Task: estimate the r²SCAN result for an O atom (bonded to 1 Ga and 3 Zn; 2.71 Å from the defect) at an O vacancy holding one H (charge +1; as H on metal; the missing O was bonded to 2 In and 2 Zn; nearest metals In at 2.0 Å, Zn at 2.2 Å, Zn at 2.2 Å, In at 2.6 Å and Zn at 3.2 Å) in amorphous InGaZnO4 (remark: such values missed their lab check; a learned potential made the glass).
Answer: ¹⁷O QCC (C_Q) 2.97 MHz and asymmetry parameter η of the electric field gradient tensor 0.74